DFT results

According to GFN1-xTB (tight binding), SnGe (space group I-4m2) ((001) biaxial strain, ε_∥ = +2.4%, ε_⊥ = 0) has a strain-induced change in total energy of 13.70 meV atom⁻¹ and a mean in-plane stress (negative in compression) of 2.964 GPa. According to PET-OMat-S+D3(BJ) (machine-learned potential), rutile GeO2 (space group P42/mnm) (+2% uniaxial strain along [001]) has a min. optical phonon freq. at Γ (imag. as negative) of 141.1 cm⁻¹.